With rev-vdW-DF2//r2SCAN+rVV10, we obtain for the reaction CuCl(NH3)2* + H* (on O) → Cu vacancy holding 1 H + CuCl(NH3)2(g) at a top Cu atom (originally bonded to 1 O) on bare Cu₂O(111) surface (surface area of 1.24 nm² per cell) (remark: not checked against measurements; a state may be metastable; another spin state is close in energy; its electronic state is in doubt) a desorption energy of the etch product of 2.75 eV.
With r2SCAN ΔSCF, we obtain for Al_Zr-Al_Zr in monoclinic zirconium dioxide (charge -2, atom: Al with 6 O at 1.87 to 2.26 Å, part of the defect) (remark: such values missed their lab check, which had only other elements) a core-level Al 2p binding-energy shift (relative to Al on Zr's site at charge -1) of -0.40 eV, an initial-state part of the Al 2p shift (relative to Al on Zr's site at charge -1) of -0.43 eV and a final-state (screening) part of the Al 2p shift (relative to Al on Zr's site at charge -1) of 0.03 eV.
With HSE06 hybrid DFT, we obtain for monoclinic (P21/c) Hf₀.₅Zr₀.₅O₂ with La on 6.25% and Gd on 6.25% of cation sites and compensating vacancies on 3.12% of O sites (σ = 0, single SQS configuration, Hf₁₄Zr₁₄La₂Gd₂O₆₂) (remark: not checked against measurements) a mean optical permittivity of 4.32.
Calculations on the reaction Si-O + NH3 → Si-NH2 + H-O of one molecule with one Si-O bond in amorphous SiO2 of low density (at one 1.63 Å bond picked as typical, with the attacked Si bonded to 4 O, and the leaving O to 2 Si at an angle of 127° to the bond) with r2SCAN+rVV10 (remark: the glass is a bond-switching model; other bonds change too) yield a zero-point correction to the energy of the molecule beside the bond before it reacts (relative to the free gas and the empty glass) of 0.14 eV.
Calculations on one triplet O2 molecule in La₂Si₂O₇ in the amorphous state (single-cell bottleneck, center-to-nearest-atom distance 1.75 Å in the pristine glass, closest gas–glass approach 2.45 Å between O and O) with rev-vdW-DF2 on r2SCAN+rVV10 geometries (remark: not checked against measurements; a learned potential made the glass; bonds of the glass change; the search can miss sites where the gas takes an electron or reacts; the barrier is only a lower bound for its path; a lower path may be missing) yield a barrier to permeation (highest point of the easiest path through the glass, relative to the free gas) of 1.63 eV and a barrier to diffusion (highest point of the easiest path through the glass, relative to the lowest site) of 1.80 eV.
With r2SCAN+rVV10, we obtain for one triplet O2 molecule in Si-rich hydrogenated amorphous silicon nitride (a-SiN:H, 13 at.% H, Si₅₂N₅₆H₁₆ supercell) (most stable site in a single supercell, center 2.16 Å from the nearest unperturbed host atom, shortest guest–host distance d(O–H) = 2.08 Å) (remark: not checked against measurements; the glass is a bond-switching model; the search can miss sites where the gas takes an electron or reacts) a solution energy (from the free gas, negative if bound) of -0.09 eV and a zero-point correction to the solution energy of 0.04 eV.
Calculations on Si on Hf's site next to interstitial Cu in monoclinic HfO2 (P21/c) (charge 0, spin 1/2, about C1 symmetry, nucleus: O with 1 Cu at 2.02 Å and 3 Hf at 2.13 to 2.22 Å, 2.02 Å from the atom with the most spin) with r2SCAN on HSE06 geometries yield a quadrupole coupling eQVzz/h of ¹⁷O of -1.38 MHz and a net spin on the atom (in its Voronoi cell) of 0.056 electrons.
Calculations on gaseous Se(NEtMe)2 (name: bis(ethylmethylamido)selenium) with r2SCAN-D4//ωB97X-D3(BJ) (remark: not checked against measurements; the ion is at best metastable) yield an adiabatic ionization energy of 6.84 eV.
Calculations on an ordered monolayer of the alcohol C18H38O (R-OH → RO* + ½ H2, R = octadecyl) on bare Co(0001) substrate with BEEF-vdW on rev-vdW-DF2 geometries (remark: this kind of calculation missed its lab check) yield a packing density with the lowest energy per molecule (out of 3.81, 4.76 and 5.44) of 3.81 molecules/nm².
Calculations on H_i defect in amorphous In-Mg oxide, cation ratio In:Mg = 5:1 (charge state +1, H forms a hydroxyl on an O with one Mg (2.06 Å) and two In neighbours (2.13, 2.19 Å), nearest other O 1.77 Å from H) with r2SCAN meta-GGA (remark: a learned potential made the glass; this method's wavenumbers just missed their lab check) yield a harmonic O-H stretch wavenumber of 3185 cm-1, a O-H bond length of 0.991 Å and a Bader charge of H of 0.62 e.
Calculations on an O atom (bonded to 1 In and 2 Zn; 2.64 Å from the defect) at an O vacancy with two H 4.3 Å away (charge 0; as two H on metals; the missing O was bonded to 4 In; the metals nearest to the vacant site are In at 2.2 Å, In at 2.7 Å, In at 2.7 Å, In at 2.9 Å and Zn at 3.0 Å) in amorphous In-Zn-O with In:Zn = 1:2 with r2SCAN meta-GGA (remark: not checked against measurements; a learned potential made the glass; includes a lasting rearrangement of the glass; with the core hole its sign may differ) yield an initial-state O 1s binding-energy shift (relative to its element's mean in the defect-free film) of 0.14 eV and an initial-state O 1s binding-energy shift (relative to the same atom without the defect) of -0.06 eV.
Calculations on the band of the antisymmetric N-C stretch of CH3 bonded to N (3 modes per cell) at the reacting site after the step N-H* + Hf(NMe2)4 → N-Hf(NMe2)3* + HNMe2 on NH₂/NH-terminated β-Si₃N₄(101̄0) (4.5 NH₂ nm⁻², 4.5 NH nm⁻²) (in-plane cell area of 1.3 nm²) with DFT (PBEsol) (remark: such values missed their lab check in r2SCAN+rVV10; the product may have lower forms) yield a harmonic wavenumber (intensity-weighted mean) of 1179 cm-1.